r2SCAN on HSE06 geometries run on wurtzite ZnO (P63mc), Ag on Zn's site next to interstitial H, charge +1, spin 1/2, about Cs symmetry, nucleus: Ag with 3 O at 2.02 to 2.17 Å and 1 H at 2.05 Å, part of the defect and with the most spin (remark: transition-metal guests' couplings missed their lab check; sensitive to the k-mesh; the orbital term is left out, and may be large) finished: isotropic ¹⁰⁷Ag hyperfine coupling a = -16.4 MHz, axial ¹⁰⁷Ag hyperfine coupling b (A∥ = a + 2b) = 20.4 MHz
HSE run on rutile TiO2 (P42/mnm), Ag on Ti's site, charge -2, spin 1/2, about C2h symmetry, nucleus: Ag with 6 O at 2.10 to 2.30 Å, part of the defect and with the most spin (remark: transition-metal guests' couplings missed their lab check; the orbital term is left out, and may be large) finished: isotropic ¹⁰⁷Ag hyperfine coupling a = 86.1 MHz, axial ¹⁰⁷Ag hyperfine coupling b (A∥ = a + 2b) = -33.6 MHz